Simulation summary

We ran ωB97M-V without VV10//ωB97X-D3(BJ) on gaseous WCl5(NEt2) (name: pentachloro(diethylamido)tungsten) and found that its dipole moment is 6.15 D. When gaseous Ti((CH3)3CNH)(N(CH3)2)3 is calculated with ωB97X-D3(BJ), the dipole moment is 0.19 D. When gaseous Si(OCH2CH3)(OCH3)3 is calculated with ωB97X-D3(BJ), the dipole moment is 0.21 D. When gaseous Sn(C10H20NO3)(OtBu) (C10H20NO3 has SMILES CC(C)([O-])CN(CC[O-])CC(C)(C)[O-]) (corresponding to the crystal of space group P21/c with a primitive cell of 8 formula units) is calculated with rev-vdW-DF2, the dipole moment is 5.96 D, the mean Sn-O bond length is 2.013 Å and the mean Sn-N bond length is 2.401 Å.